DFT results

According to v2-sregTM, Mg2Pt3Si (No. 166) has a density of states N(E) averaged over approximately EF ± 0.4 eV of 0.262 states/eV per atom.
According to r2SCAN meta-GGA, a neutral N vacancy (site 3 of 6) in Hf6ZrCN6 (R3m) (56-atom cell) has a density of states N(E) averaged over approximately EF ± 0.4 eV of 0.284 states/eV per atom.
According to HSE06 hybrid DFT, a neutral Hf monovacancy (V_Hf) in CaHfCu4Al2 (No. 187) (supercell of 32 atoms) has a density of states N(E) averaged over approximately EF ± 0.4 eV of 0.352 states/eV per atom.
At the r²SCAN+SOC level, MgTi2Rh3 (No. 123) shows a density of states N(E) averaged over approximately EF ± 0.4 eV of 0.736 states/eV per atom.
At the rVV10 level, Nb substituting for Ta (site 1 of 3) in TaSe2 (P-6m2) (1 in 12) shows a density of states N(E) averaged over approximately EF ± 0.4 eV of 0.699 states/eV per atom.
According to r²SCAN+rVV10, a neutral Ti-on-Te antisite (next to 1 Mo and 2 W) in W2TiMoTe8 (Pmm2) (24-atom cell) has a density of states N(E) averaged over approximately EF ± 0.4 eV of 0.509 states/eV per atom.
At the r2SCAN meta-GGA level, a neutral Pd monovacancy (V_Pd) (site 1 of 4) in NbFe2Pd9 (No. 123) (supercell of 48 atoms) (remark: not the ground state) shows a density of states N(E) averaged over approximately EF ± 0.4 eV of 0.643 states/eV per atom, a near-EF spin polarization of -41.73 %, a total spin magnetic moment of the cell of 36.1 μ_B and a maximum local spin moment of 3.564 μ_B.
At the HSE06 hybrid DFT level, the neutral O interstitial (O_i) in TaMo3Se4Te4 (No. 8) (supercell of 24 atoms) shows a density of states N(E) averaged over approximately EF ± 0.4 eV of 0.176 states/eV per atom.
According to r2SCAN meta-GGA, a Pb-on-In substitution (Pb_In) (site 3 of 3) in NiIn6 (No. 123) (on 1 of 24 sublattice sites) has a density of states N(E) averaged over approximately EF ± 0.4 eV of 0.480 states/eV per atom.
According to HSE06 hybrid DFT, a neutral Al monovacancy (V_Al) in MgAu8Al2 (No. 2) (supercell of 33 atoms) has a density of states N(E) averaged over approximately EF ± 0.4 eV of 0.235 states/eV per atom.
According to OFR2, the neutral In self-interstitial (In_i) in Hf4InGa (No. 124) (supercell of 24 atoms) has a density of states N(E) averaged over approximately EF ± 0.4 eV of 0.779 states/eV per atom.
At the r²SCAN+SOC level, V2MoSe6 (No. 2) shows a density of states N(E) averaged over approximately EF ± 0.4 eV of 0.409 states/eV per atom.
At the GAM level, Lu substituting for Zr (site 1 of 4) in Zr5Te6 (P-3m1) (1 in 15) shows a density of states N(E) averaged over approximately EF ± 0.4 eV of 0.619 states/eV per atom.
At the rVV10 level, HfTaSn2S8 (No. 12) shows a density of states N(E) averaged over approximately EF ± 0.4 eV of 0.260 states/eV per atom.
According to r2SCAN meta-GGA, CaCuO2 (Cmmm) has a density of states N(E) averaged over approximately EF ± 0.4 eV of 0.177 states/eV per atom, a G_Hill of 73.75 GPa, an E_Hill of 187.5 GPa, a Hill-averaged Poisson ratio of 0.271, an isotropic aggregate VP of 6.967 km/s and a transverse acoustic velocity vT in polycrystalline form of 3.902 km/s.
According to HSE06+D3(BJ), a neutral Pt monovacancy (V_Pt) (next to 5 Se and 1 Te) in Pt3SSe3Te2 (No. 8) (supercell of 27 atoms) (remark: doubtful: the average over energy may be far from the value at the Fermi level itself, and can even change the other way) has a density of states N(E) averaged over approximately EF ± 0.4 eV of 0.136 states/eV per atom.
At the HSE06 hybrid DFT level, a Pb-on-In substitution (Pb_In) (12-fold site) in ScPdIn2 (No. 12) (on 1 of 16 sublattice sites) shows a density of states N(E) averaged over approximately EF ± 0.4 eV of 0.455 states/eV per atom.
According to r2SCAN meta-GGA, MnPd14Au (P4/mmm) has a density of states N(E) averaged over approximately EF ± 0.4 eV of 1.185 states/eV per atom, a near-EF spin polarization of -21.24 % and a maximum local spin moment of 4.325 μ_B.
According to vdW-DF3-opt2, β-wolfram has a density of states N(E) averaged over approximately EF ± 0.4 eV of 0.417 states/eV per atom.
According to r²SCAN+rVV10, Sc4CoZnGa2 (R-3m) has a density of states N(E) averaged over approximately EF ± 0.4 eV of 0.445 states/eV per atom, a near-EF spin polarization of 1.65 % and a maximum local spin moment of 1.664 μ_B.
According to DFT-LDA, TiTa5Pt2 (No. 115) has a density of states N(E) averaged over approximately EF ± 0.4 eV of 0.797 states/eV per atom.
At the DFT-LDA level, a neutral Bi-on-Pd antisite (11-fold site) in Pd5BiAs (P4/mmm) (28-atom cell) shows a density of states N(E) averaged over approximately EF ± 0.4 eV of 0.525 states/eV per atom.
At the DFT-LDA level, In substituting for Al in CaAu2Al (Pnma) (1 in 8) shows a density of states N(E) averaged over approximately EF ± 0.4 eV of 0.351 states/eV per atom.
According to r2SCAN meta-GGA, a Ni-on-Pd substitution (Ni_Pd) in PdCu7 (No. 225) (on 1 of 4 sublattice sites) has a density of states N(E) averaged over approximately EF ± 0.4 eV of 0.282 states/eV per atom.